Q: What does r²SCAN+SOC give for Al2SbAs (space group #123) (ε_[110] = +1.2%, uniaxial)?
A: The DOS within ~0.2 eV of E_F is 0.475 states/eV per atom, the average Fermi velocity is 6.153 10⁵ m/s, the strain energy is 0.962 meV/atom and the tension-positive uniaxial stress is 1.343 GPa.

Q: What does GGA-PBEsol give for chalcopyrite AgGaS2 (space group I-42d) (-4.5% biaxial strain in the (001) plane, other dimensions held)?
A: The strain energy is 47.71 meV/atom and the mean biaxial stress (tension positive) is -9.017 GPa.

Q: What does GGA-PBEsol give for Mg4GeSe5 (space group #87)?
A: The incompressibility is 65 GPa.

Task: estimate the MS-B86bl result for γ′-Ni4N (+2.4% biaxial strain parallel to (001)) (remark: doubtful: the cells may be in different spin or electronic states, so their differences needn't come from the stated change).
Answer: magnetic moment per atom 0.33 μ_B/atom

Task: estimate the r²SCAN result for Pb5SnS4Se2 (space group #164) (-1.2% biaxial strain parallel to (11-20)) (remark: without LO-TO splitting).
Answer: highest-frequency Γ mode without LO–TO splitting 232 1/cm

Task: estimate the r²SCAN result for Zr2PdNi3In2 (space group #115).
Answer: crystal density 8.982 g/cm^3, mean nearest-neighbour (NN) spacing 2.734 angstrom, lattice parameter a 4.488 angstrom, unit-cell parameter c 6.376 angstrom and average of the 8 shortest interatomic distances from the Ni site 2.743 angstrom

Task: estimate the r²SCAN result for YScCTe (space group #186) (with the lattice vectors of YScCSe).
Answer: ab-plane electron-phonon resistivity at room temperature 31.65 uOhm cm, phonon-induced electrical resistivity in the c direction at room temperature 73.23 uOhm cm, λ_ep 0.182 and electron mean free path λ (300 K) 13.23 nm

Q: What does PET-OMAD-S (machine-learned potential) give for InGaPAs (space group #156) (-1.6% biaxial strain parallel to (10-10))?
A: The strain energy is 4.805 meV/atom and the mean biaxial stress (tension positive) is -2.026 GPa.

Task: estimate the LDA result for V7Re (space group #139).
Answer: DOS within ~0.2 eV of E_F 1.304 states/eV per atom

Task: estimate the r²SCAN result for Al3Ga2NPAs3 (space group #8).
Answer: electron band mass 0.14 m_0

Task: estimate the OFR2 result for FrMgI3 (space group #194).
Answer: electron band mass 0.47 m_0

Task: estimate the r²SCAN result for CsRb3H4Se4 (space group #1) (-3% axial strain along [100] at fixed cross-section).
Answer: strain energy 2.934 meV/atom and tension-positive uniaxial stress -1.087 GPa

Task: estimate the GGA-PBEsol result for In2B5Sb7 (space group #160).
Answer: DOS within ~0.4 eV of E_F 0.209 states/eV per atom

Q: What does LDA (VWN) give for Sc6Ga2N (space group #225) (+1% biaxial strain parallel to (001))?
A: The calculated E_gap is 0.00 eV.

Task: estimate the r²SCANh result for CsLiTeO4 (space group #216).
Answer: calculated min. direct gap 4.593 eV

Q: What does GGA-PBEsol give for K2CaPbO4 (space group #10)?
A: The electron band mass is 0.35 m_0.